Simulation summary

We ran PBEsol on TiW2VO8 (Cm) and found that its mean distance from Ti to its 5 nearest neighbours is 1.960 Å and its mean distance from W to its 5 nearest neighbours is 1.942 Å.